First-principles data

| formula | space group | method | energy to give off O2 [eV per molecule] | mass that the first step gives off as O2 [%] |
|---|---|---|---|---|
| IrMgBa₂O₆ | Fm-3m, cubic | r2SCAN | 4.05 | 4.5 |
| Co₃As₂O₈ | Cmce, orthorhombic | r²SCAN+U | 3.83 | 4.7 |